* aqueous germanium–germanium bond oxidation in the Ge(OH)2F–GeH3 cluster model of Ge with peracetic acid as the oxidant, 3 extra explicit H2O, [etchant] = 1 M, multistep oxidation, not the lowest path found: r2SCAN-D4/SMD//B3LYP-D4 (remark: this method missed its lab check; ωB97M-V's barriers for Ge and SiGe are far above those from measured etch rates) Gibbs free energy barrier at 25 °C (largest rise from the reactants or any preceding minimum) 50.9 kJ mol⁻¹
* the aqueous cleavage of the Si-O bond of Si(CH2OH)(OH)2-OSiH3 (a cluster model of a low-k film or a silane's monolayer) by HF2⁻, 3 further explicit waters, etchant at 1 mol/L, associative path: r2SCAN-D4/SMD//B3LYP-D4 (remark: this method missed its lab check) Gibbs free energy barrier at 25 °C (largest rise from the reactants or any preceding minimum) 34.8 kJ mol⁻¹, log₁₀(k_TST/s⁻¹) per bond (25 °C, [etchant] = 1 M) 6.7
* aqueous-phase scission of the tin–oxygen bond in Sn(OH)F2-OSn(OH)3 (a molecular model for SnO2) by HCl, 3 extra explicit H2O, [preassociated etchant] = 1 M, via initial coordination of the entering group to the metal: r2SCAN-D4/SMD//B3LYP-D4 (remark: this method missed its lab check; the metal has fewer neighbors than in many solids, so may react far more easily than its film; the metal may hold too few waters; ωB97M-V's barriers on metals are below measured ones; forms with a further bridge, which can be much lower, were left out) Gibbs free energy barrier at 25 °C (largest rise from the reactants or any preceding minimum) 58.8 kJ mol⁻¹, decadic logarithm of the Eyring–Polanyi rate per bond in s⁻¹ at 25 °C with the pre-formed etchant complex at 1 mol dm⁻³ 2.5
* H3PO4-promoted aqueous-phase hydrolysis of the Si-O linkage in the Si(OSiH3)2(OH)-OH cluster representing SiO2, with 3 extra explicit water molecules and 1 M etchant, via an associative route other than the lowest route identified: PBE0-D3(BJ)/SMD//B3LYP-D4 (remark: this method missed its lab check) Gibbs free energy barrier at 25 °C (largest rise from the reactants or any preceding minimum) 81.3 kJ mol⁻¹
* the aqueous cleavage of the Ti-O bond of Ti(OH)3-OTi(OH)3 (a cluster model of TiO2) by water, 1 further explicit water, in pure water, hydrolysis: r2SCAN-D4/SMD//B3LYP-D4 (remark: this method missed its lab check; the metal has fewer neighbors than in many solids, so may react far more easily than its film; the metal may hold too few waters; ωB97M-V's barriers on metals are below measured ones; forms with a further bridge, which can be much lower, were left out) Gibbs free energy barrier at 25 °C (largest rise from the reactants or any preceding minimum) 38.8 kJ mol⁻¹, log10 of the reaction rate per bond in 1/s from the Eyring equation for pure water at 25 °C 6.0
* cleavage of the Si–O bond in the Sn silicate model cluster SiF3-OSn(OH)3 by aqueous HF in the presence of H3O⁺, reactants plus 3 explicit H2O, preformed etchant complex conc. 1 M, associative mechanism: LC-ωPBE-D3(BJ)/SMD//B3LYP-D4 (remark: this method missed its lab check; the metal has fewer neighbors than in many solids, so may react far more easily than its film; the metal may hold too few waters; forms with a further bridge, which can be much lower, were left out) Gibbs free energy barrier at 25 °C (largest rise from the reactants or any preceding minimum) 35.0 kJ mol⁻¹, decadic logarithm of the Eyring–Polanyi rate per bond in s⁻¹ at 25 °C with the pre-formed etchant complex at 1 mol dm⁻³ 6.7
* scission of the B–O bond in the borosilicate glass model cluster B(OH)2-OSi(OH)3 by aqueous HF2⁻, associative path, 1 extra explicit water, 1 M etchant: ωB97M-V/C-PCM//B3LYP-D4 (remark: this method missed its lab check; with so few waters the barrier may be far off) Gibbs free energy barrier at 25 °C (largest rise from the reactants or any preceding minimum) 47.3 kJ mol⁻¹, log₁₀(k_TST/s⁻¹) per bond (25 °C, [etchant] = 1 M) 4.5
* the aqueous cleavage of the Si-Si bond of Si(SiH3)(OH)2-SiH3 (a cluster model of silicon) by OH⁻, 2 further explicit waters, etchant at 1 mol/L, associative path: ωB97M-V/C-PCM//B3LYP-D4 (remark: this method missed its lab check) Gibbs free energy barrier at 25 °C (largest rise from the reactants or any preceding minimum) 44.3 kJ mol⁻¹, log₁₀(k_TST/s⁻¹) per bond (25 °C, [etchant] = 1 M) 5.0
* wet-etch step in which aqueous OH⁻ breaks the In-P bond of the InP cluster model In(OH)2(H2O)-PH2, explicit solvation +2 H2O, 1 M etchant, an alternative to the best path found, hydrolysis mechanism: ωB97M-V/SMD//B3LYP-D4 (remark: this method missed its lab check; the vibrations don't confirm a saddle; the metal has fewer neighbors than in many solids, so may react far more easily than its film; the metal may hold too few waters; ωB97M-V's barriers on metals are below measured ones) Gibbs free energy barrier at 25 °C (largest rise from the reactants or any preceding minimum) 118.6 kJ mol⁻¹
* Ge–N bond cleavage in GeF3-NHGe(OH)3 (a cluster model of the oxidized germanium nitride surface) by F⁻ in aqueous solution, with 3 extra explicit water molecules and 1 M etchant, via an associative route other than the lowest route identified: r2SCAN-D4/SMD//B3LYP-D4 (remark: this method missed its lab check) Gibbs free energy barrier at 25 °C (largest rise from the reactants or any preceding minimum) 49.8 kJ mol⁻¹
* the aqueous cleavage of the Si-N bond of Si(NH2)3-N(SiH3)2 (a cluster model of silicon nitride) by water (helped by acetic acid), 3 further explicit waters, etchant at 1 mol/L, associative path: LC-ωPBE-D3(BJ)/SMD//B3LYP-D4 (remark: this method missed its lab check; probably overstates the barrier, as another protonated group would leave first; ωB97M-V's Si-N barriers are far below those from measured etch rates) activation free energy at 25 °C (largest rise from the reactants or any earlier minimum, on or off the pathway) 61.5 kJ mol⁻¹, log₁₀(k_TST/s⁻¹) per bond (25 °C, [etchant] = 1 M) 2.0
* Si–O bond-breaking reaction of HF with the aluminum silicate cluster SiF3-OAl(OH)2(H2O) in water, 3 additional explicit water molecules, 1 M etchant, associative mechanism: PBE0-D3(BJ)/SMD//B3LYP-D4 (remark: this method missed its lab check; the metal has fewer neighbors than in many solids, so may react far more easily than its film; the metal may hold too few waters; forms with a further bridge, which can be much lower, were left out) Gibbs free energy barrier at 25 °C (largest rise from the reactants or any preceding minimum) 50.2 kJ mol⁻¹, log₁₀(k_TST/s⁻¹) per bond (25 °C, [etchant] = 1 M) 4.0